When a F_O-N_O pair in baddeleyite-type HfO₂ (charge +1, spin 1/2, on the O site with 3 Hf at a mean 2.08 Å and the O site with 3 Hf at a mean 2.08 Å, about C1 symmetry, nucleus: Hf with 5 O at 2.06 to 2.19 Å, 1 N at 2.10 Å and 1 F at 2.17 Å, 2.1 Å from the atom with the most spin) is calculated with HSE06 (remark: this charge is never the stable one; the isotropic part lacks core polarization), the smallest-magnitude principal value of the ¹⁷⁷Hf hyperfine tensor is -18.3 MHz, the ¹⁷⁷Hf A-tensor eigenvalue of intermediate magnitude is -26.0 MHz and the ¹⁷⁷Hf principal hyperfine coupling constant (largest in magnitude) is -26.7 MHz.